Computed values

SiFI3/HfSi(210) (Si termination, lattice parameters b < c < a) | detailed balance with unit sticking on rev-vdW-DF2 (remark: this method missed its lab check on binding energies; an adsorbate has partly split; some starts fell apart, so it may be short-lived) | log₁₀ of the desorption rate coefficient in s⁻¹ at 200 °C: -12.1 | log₁₀ of the desorption rate coefficient in s⁻¹ at 300 °C: -7.2 | log₁₀ of the desorption rate coefficient in s⁻¹ at 400 °C: -3.8
adsorbed Al(Me-amd)I2 on the aluminum-terminated (10-11) face of Ni2Al3, Me-amd: N,N'-dimethylacetamidinate | detailed balance with unit sticking on r²SCAN+rVV10//rev-vdW-DF2 (remark: the same calculation in rev-vdW-DF2 missed its lab check on binding energies; an adsorbate has partly split; some starts fell apart, so it may be short-lived) | log₁₀ of the desorption rate coefficient in s⁻¹ at 200 °C: -8.5 | log₁₀ of the desorption rate coefficient in s⁻¹ at 300 °C: -3.3 | log₁₀ of the desorption rate coefficient in s⁻¹ at 400 °C: 0.3
Al(CH3CH(CH2)CH3)2(acac) adsorbed on Al/Cu-terminated θ-CuAl2(101), acac: acetylacetonate | detailed balance with unit sticking on rev-vdW-DF2 (remark: this method missed its lab check on binding energies) | log₁₀ of the desorption rate coefficient in s⁻¹ at 200 °C: 8.1 | log₁₀ of the desorption rate coefficient in s⁻¹ at 300 °C: 10.3 | log₁₀ of the desorption rate coefficient in s⁻¹ at 400 °C: 11.8
Co(tmeda)Cl2 adsorbed on Co/Si-terminated CoSi2(110), tmeda: tetramethylethylenediamine | detailed balance with unit sticking on r²SCAN+rVV10//rev-vdW-DF2 (remark: the same calculation in rev-vdW-DF2 missed its lab check on binding energies; some starts fell apart, so it may be short-lived) | log₁₀ of the desorption rate coefficient in s⁻¹ at 200 °C: 0.9 | log₁₀ of the desorption rate coefficient in s⁻¹ at 300 °C: 4.2 | log₁₀ of the desorption rate coefficient in s⁻¹ at 400 °C: 6.5
cyclo-CH2CH2CH2CH2CH2CH2 adsorbed on the Si/Ti-terminated Ti5Si3(0001) surface | detailed balance with unit sticking on r²SCAN+rVV10//rev-vdW-DF2 (remark: the same calculation in rev-vdW-DF2 missed its lab check on binding energies; run without spin, with rev-vdW-DF2's change with spin added; the program warned about an electronic state) | log₁₀ of the desorption rate coefficient in s⁻¹ at 200 °C: 8.1 | log₁₀ of the desorption rate coefficient in s⁻¹ at 300 °C: 9.3 | log₁₀ of the desorption rate coefficient in s⁻¹ at 400 °C: 10.2
CH2CHNCH2 surface species on a NiAl(100) slab with aluminum termination | detailed balance with unit sticking on optB88-vdW//rev-vdW-DF2 (remark: the same calculation in rev-vdW-DF2 missed its lab check on binding energies) | log₁₀ of the desorption rate coefficient in s⁻¹ at 200 °C: -17.1 | log₁₀ of the desorption rate coefficient in s⁻¹ at 300 °C: -10.9 | log₁₀ of the desorption rate coefficient in s⁻¹ at 400 °C: -6.5
N2 on Al/Ru-terminated RuAl(110) | detailed balance with unit sticking on RPBE//rev-vdW-DF2 (remark: the same calculation in rev-vdW-DF2 missed its lab check on binding energies) | log₁₀ of the desorption rate coefficient in s⁻¹ at 200 °C: 10.3 | log₁₀ of the desorption rate coefficient in s⁻¹ at 300 °C: 11.1 | log₁₀ of the desorption rate coefficient in s⁻¹ at 400 °C: 11.7
SiF3N(CH3)2 surface species on a Mo5Si3(110) slab with silicon termination | detailed balance with unit sticking on optB88-vdW//rev-vdW-DF2 (remark: the same calculation in rev-vdW-DF2 missed its lab check on binding energies) | log₁₀ of the desorption rate coefficient in s⁻¹ at 200 °C: 10.8 | log₁₀ of the desorption rate coefficient in s⁻¹ at 300 °C: 11.7 | log₁₀ of the desorption rate coefficient in s⁻¹ at 400 °C: 12.3
OCHCHCO_ads on rhodium (100) | detailed balance with unit sticking on optB88-vdW//rev-vdW-DF2 (remark: the same calculation in rev-vdW-DF2 missed its lab check on binding energies) | log₁₀ of the desorption rate coefficient in s⁻¹ at 200 °C: -10.4 | log₁₀ of the desorption rate coefficient in s⁻¹ at 300 °C: -5.2 | log₁₀ of the desorption rate coefficient in s⁻¹ at 400 °C: -1.5
AlI3 adsorbed on Al-terminated D023-ZrAl3(110) | detailed balance with unit sticking on r²SCAN+rVV10//rev-vdW-DF2 (remark: the same calculation in rev-vdW-DF2 missed its lab check on binding energies; some starts fell apart, so it may be short-lived) | log₁₀ of the desorption rate coefficient in s⁻¹ at 200 °C: -9.8 | log₁₀ of the desorption rate coefficient in s⁻¹ at 300 °C: -5.2 | log₁₀ of the desorption rate coefficient in s⁻¹ at 400 °C: -2.0